one-shot HSE06 on r2SCAN+rVV10 orbitals and geometries run on a free-standing (011) film of 8 cation layers cut from non-polar orthorhombic (Pbcn) HfO2, indexed on a 4.9 × 5.7 × 5.2 Å cell, with 2 H2O taken up on each face per 38 Å² cell (remark: not checked against measurements) finished: E_form from bulk monoclinic P21/c and free molecular H₂O at 0 K = 180.9 meV per cation, bulk energy difference ΔE, parent phase minus monoclinic (P21/c) phase = 65.4 meV per cation